DFT (r2SCAN) gives SrGeTeO6 [P312] (at 600 K) a κL,a of 6.0 W m⁻¹ K⁻¹, a b-axis lattice thermal conductivity of 6.0 W m⁻¹ K⁻¹ and a κL,c of 2.8 W m⁻¹ K⁻¹. DFT (r2SCAN) gives LiB13C2 [Imma] (at 600 K) a κL,a of 11 W m⁻¹ K⁻¹, a b-axis lattice thermal conductivity of 7.8 W m⁻¹ K⁻¹ and a κL,c of 11 W m⁻¹ K⁻¹. DFT (r2SCAN) predicts that rhombohedral AgCuF6 [#148] (T = 300 K) has a κL,a of 7.9 W m⁻¹ K⁻¹, a b-axis lattice thermal conductivity of 7.9 W m⁻¹ K⁻¹ and a κL,c of 12 W m⁻¹ K⁻¹. DFT (r2SCAN) predicts that Pt2AlCrO8 [Immm] (at 600 K) (remark: metallic, and in good metals electrons carry most of the heat; the lattice part leaves out scattering by electrons, so may be too high) has a κL of 20 W m⁻¹ K⁻¹, an isotopically pure κph of 20 W m⁻¹ K⁻¹, a lattice thermal conductivity κL for 100 nm grains of 13 W m⁻¹ K⁻¹, a lattice contribution to the thermal diffusivity of 5.3 mm²/s, an isochoric volumetric heat capacity of 3.73 MJ/(m³ K) and a mode-heat-capacity-weighted average anharmonic linewidth as a percentage of frequency of 1.6.